DFT results

trigonal Ce2N2Se (P-3m1) by r²SCAN -> energy of formation -1.90 eV/atom
orthorhombic ScRhH3 (Cmcm) by GGA-PBEsol -> resistivity at 300 K of a square wire 8 nm wide 6.0 μΩ cm
Lu2RuCF2 (Immm) by r2SCAN+rVV10 -> density 9.94 g/cm³, energy above competing phases 50 meV/atom, cohesive energy 6.45 eV/atom, states at Fermi level 0.21 per eV per atom
trigonal LiBeSi2P (P3m1), temperature: 300, carriers: holes, doping: 19 by r²SCAN -> share of polar phonons in the pure crystal's scattering of holes at 300 K 66 %, rate at which polar phonons scatter holes in the pure crystal at 300 K 6.3 per ps, holes' deformation potential 3.0 eV, electronic permittivity, as AMSET was given it 11.7, static permittivity, as AMSET was given it 13.9, polar phonon's effective energy 50 meV
LiF (P63mc) by HSE -> calculated least direct gap 10.08 eV; vs measured: LiF (Fm-3m): band gap 13.6 eV (direct, at zone centre)
rhombohedral K2HfAs2O6 (R-3m) by r²SCAN -> energy of formation -2.21 eV/atom
inverse spinel MgGa2O4 (Imma) by r²SCAN -> electronic permittivity by r2SCAN 3.58
monoclinic LaN3 (C2/m) by r²SCAN -> volume 17.4 Å³/atom
Li3(NH2)2Br (Immm) by HSE06+D3 -> volume 10.5 Å³/atom
orthorhombic CsNbMoO6 (Ima2) by r²SCAN -> calculated band gap 2.93 eV
beta-Hf2O(PO4)2 by r²SCAN -> volume 13.1 Å³/atom
BeTiO3 (R-3c) by r²SCAN -> energy of formation -3.04 eV/atom
Ba4BeO3Te2 (P63/mmc) by r²SCAN -> electronic permittivity by r2SCAN 4.38
rhombohedral Ca2Rh3Ga (R-3m) by GGA-PBEsol -> energy of formation -0.57 eV/atom
orthorhombic CsGeCl3 (Cmc21) by HSE -> calculated band gap 2.36 eV
rhombohedral RbK3Nb3SbO12 (R3m) by r²SCAN -> volume 12.9 Å³/atom